Crystal  Space group  Case  Method  Remark  Result
FeNi5  Cmmm  -  r²SCAN+rVV10  -  total magnetic moment per atom 1.08 Bohr magnetons per atom
Br12CrCs4Ge  R-3m  uniaxial strain ε = +1.5% along [0001]  CHGNet 0.3.0 (machine-learned potential)  -  strain energy 0.246 meV atom⁻¹; tension-positive uniaxial stress 0.146 GPa
Ag7Ni2  I4/mmm  I4/mmm symmetry prior to optimization  r2SCAN  -  formation energy 0.15 eV/atom
AgCuIn2S4  I-42m  -  PET-MAD-S 1.6 (machine-learned potential)  -  formation energy -0.62 eV/atom
S3Sr  Aea2  biaxially strained by +2.4% in the (001) plane, cell otherwise fixed  LDA  -  electron effective mass m* 0.65 m_e
S5SeTi3  P3m1  -  rev-vdW-DF2  -  volume per atom 19.3 Å^3/atom
Pb2ZrTiO6  Pmm2  -  PBEsol  doubtful  electron effective mass m* 1.03 m_e
Ag2Hg5V  I4/mmm  -  PET-OMat-S (machine-learned potential)  -  volume per atom 20.7 Å^3/atom
Ba2CoO6Os  Fm-3m  -  PBEsol  not the ground state  total magnetic moment per atom 0.39 Bohr magnetons per atom
Mo5Ta3  Imm2  -  EAM (force field)  -  volume per atom 16.4 Å^3/atom
Ge2Na2PbTe4  C2/m  -  r2SCAN  -  hole effective mass (harmonic mean over directions) 0.203 m_e
BCo2Fe  Pnma  (010) biaxial strain, ε = +1.2%  r2SCAN  -  longest Fe bond length in the first coordination shell 2.171 Å; perpendicular strain ε⊥ along the (010) normal -1.060 %
Mg5S4SnTe2  P3m1  -  PBEsol  without LO-TO splitting  highest-frequency Γ mode without LO–TO splitting 370 cm⁻¹
GePbPt5  P4/mmm  -  LDA  -  formation energy -0.23 eV/atom
Al2BeN4Si  I-42m  -  PBEsol  -  arithmetic mean of the Voigt and Reuss shear moduli 136.9 GPa; E_VRH 337.8 GPa; elastic stiffness coefficient c11 311.7 GPa; elastic stiffness coefficient c12 154.0 GPa; elastic stiffness coefficient c13 157.9 GPa
C3H5N3O8  Cmc21  -  rVV10  doubtful  electron effective mass m* 6.58 m_e